{"compound": "wurtzite-type Al0.75Sc0.25N containing Zr at 6.25% of cation sites and charge-balancing cation vacancies at 2.08% of cation sites", "system": "(0001) film, +2% biaxial strain, one Al32Sc12Zr3N48 SQS, single-domain", "method": "r2SCAN+rVV10", "remark": "not checked against measurements", "piezoelectric stress coefficient e31 [C m⁻²]": -0.61, "piezoelectric stress coefficient e15 [C m⁻²]": -0.10, "clamped-film piezoelectric coefficient e31,f [C m⁻²]": -2.95}
{"compound": "InGaZnO4 (amorphous, quench rate = 270 K/ps)", "system": "O atom (bonded to 1 In, 1 Ga and 2 Zn; 3.71 Å from the defect) at interstitial H (charge -1; as a hydroxyl; nearest metals Ga at 2.3 Å, Ga at 2.6 Å, In at 2.9 Å, Ga at 2.9 Å and Zn at 3.0 Å)", "method": "r2SCAN", "remark": "not checked against measurements; a learned potential made the glass; metals trap two of the electrons, and in HSE06 such forms are almost never as stable as charge +1; includes a lasting rearrangement of the glass; without the cell's charged background, about 0.2 eV higher per unit of positive charge; with the core hole its sign may differ", "initial-state O 1s binding energy relative to the average for oxygen in the defect-free film [eV]": -0.12, "defect-induced initial-state shift in the O 1s binding energy of the same atom [eV]": 0.11}
{"compound": "gas-phase electron-impact ion-pair formation GeH2I + e⁻ → GeH2⁺ (weakly bound complex) + I⁻ + e⁻", "method": "r2SCAN-D4//ωB97X-D3(BJ)", "remark": "not checked against measurements", "minimum energy thermochemically required for the reaction at 0 K [eV]": 7.99}
{"compound": "the gas-phase dissociative ionization e⁻ + SnH3(NCO) → SnH3 + NCO⁺ + 2 e⁻", "method": "B2GP-PLYP-D3(BJ)//ωB97X-D3(BJ)", "remark": "not checked against measurements", "minimum energy thermochemically required for the reaction at 0 K [eV]": 15.73}
{"compound": "MoO2F2* + H* → MoO2F* + HF* on Mo(110) predosed to 10.7 H per nm²", "system": "periodic surface cell of 1.12 square nanometres", "method": "harmonic transition-state theory on r2SCAN+rVV10//rev-vdW-DF2", "remark": "the same calculation in rev-vdW-DF2 missed its lab check on clean surfaces' barriers; the barrier may be too high, as the path starts above the reactants' lowest state; only an estimate, as no saddle converged; may be too fast, as any rise to the separated fragments isn't counted", "log₁₀(k1/s⁻¹), forward step, per site with θ = 1 for each adsorbed reactant, T = 200 °C": -7.1, "log₁₀(k1/s⁻¹), forward step, per site with θ = 1 for each adsorbed reactant, T = 300 °C": -3.5, "log₁₀(k1/s⁻¹), forward step, per site with θ = 1 for each adsorbed reactant, T = 400 °C": -0.9}
{"compound": "α-cristobalite SiO2(101) with 4.9 single silanols per nm²", "system": "reaction O-H* + ZrCp(NMe2)3 → O-Zr(C5H5)(NMe2)2* + HNMe2 (first ligand exchange), 1.63 nm² cell", "method": "r2SCAN+rVV10", "remark": "the saddle covers only a later part of the step", "TS distance between the H and N atoms that become bonded [Å]": 1.04, "TS distance between the Zr and O atoms that become bonded [Å]": 2.92, "transition-state interatomic distance of the O–H bond broken in the reaction [Å]": 1.78, "transition-state interatomic distance of the Zr–N bond broken in the reaction [Å]": 2.33, "lower bound on the imaginary vibrational wavenumber of the transition state [cm^-1]": 56}
{"compound": "HfO2 in the tetragonal P42/nmc structure with La replacing 6.25% of the cations, charge-balanced by vacancies on 1.56% of the O sites", "system": "zero pressure, one Hf30La2O63 SQS", "method": "PBEsol", "remark": "not checked against measurements; the tetragonal cell is distorted, and is tetragonal only on average", "orientationally averaged ε∞": 5.13}
{"compound": "Ru(Me-amd)2(CO) adsorbed on Ru(0001)", "system": "Me-amd: N,N'-dimethylacetamidinate", "method": "rev-vdW-DF2", "adsorbate Ru–C bond length [Å]": 1.86, "adsorbate C–O bond length [Å]": 1.17}